{"compound": "α-SrCN2", "system": "Y at the Sr position, in the growth that favours it most", "method": "r²SCAN with HSE06 band edges", "remark": "further charges may be stable", "formation energy (EF = Eg/2) [eV]": 0.22}
{"compound": "Sr2Ti2O5", "space_group": "Imma", "system": "(010) surface, ending in TiO over O", "method": "r2SCAN meta-GGA", "work function Φ [eV]": 3.3}
{"compound": "alpha-GeTe", "space_group": "R3m", "system": "interstitial Si, in the growth that favours it most", "method": "r²SCAN+rVV10 with HSE06 band edges", "remark": "further charges may be stable", "formation energy (EF = Eg/2) [eV]": 2.78}
{"compound": "(1 0 1)-oriented orthorhombic CaMgPb surface", "space_group": "Pnma", "system": "outermost layer Pb, subsurface Ca", "method": "r2SCAN meta-GGA", "work function Φ [eV]": 3.1}
{"compound": "tetragonal PbTeO3", "space_group": "P41", "system": "Te vacancy, in the growth that favours it most", "method": "r²SCAN with HSE06 band edges", "remark": "further charges may be stable", "formation energy (EF = Eg/2) [eV]": 3.89}
{"compound": "(0 1 1)-oriented orthorhombic BaGdAuSe3 surface", "space_group": "Cmcm", "system": "outermost layer Au, subsurface Se, from the bulk band edges", "method": "HSE06 hybrid DFT", "IP [eV]": 5.6}
{"compound": "(1 0 0)-oriented orthorhombic ZrVP surface", "space_group": "Pnma", "system": "outermost layer P, subsurface V", "method": "r2SCAN meta-GGA", "E_surf [J/m2]": 2.5}
{"compound": "Ag4CuF5", "space_group": "I4/m", "system": "(110) surface, ending in half a plane of Ag over F", "method": "r2SCAN meta-GGA", "work function Φ [eV]": 5.2}